First-principles data

Task: estimate the LAK on r2SCAN geometries result for an O atom (bonded to 1 Ga and 3 Zn; 3.25 Å from the defect) at an O vacancy holding one H (charge +1; as H on metal; the missing O was bonded to 2 In and 2 Zn; nearest metals In at 1.9 Å, In at 2.4 Å, Zn at 2.8 Å, Zn at 2.8 Å and Zn at 3.0 Å) in amorphous InGaZnO4 (cooled at 270 K/ps) (remark: such values missed their lab check; a learned potential made the glass).
Answer: ¹⁷O quadrupolar coupling constant C_Q 2.89 MHz